{"formula": "Ni9Hf4Ti5", "sg": "P31m", "xc": "WC", "remark": "doubtful: it includes the strain energy of another functional's geometry", "energy of mixing from NiTi and NiHf in the P31m structure [meV/atom]": -3.731}